[r²SCAN on HSE06 geometries] wurtzite ZnO in P63mc, Ag on Zn's site next to a vacancy of Zn, charge 0, spin 1/2, about Cs symmetry, nucleus: Zn with 4 O at 1.97 to 1.98 Å, 2.99 Å from the atom with the most spin (remark: the isotropic part lacks core polarization): a_iso(⁶⁷Zn) = -4.55 MHz, ⁶⁷Zn anisotropic hyperfine constant b (A∥ = a + 2b) = 0.01 MHz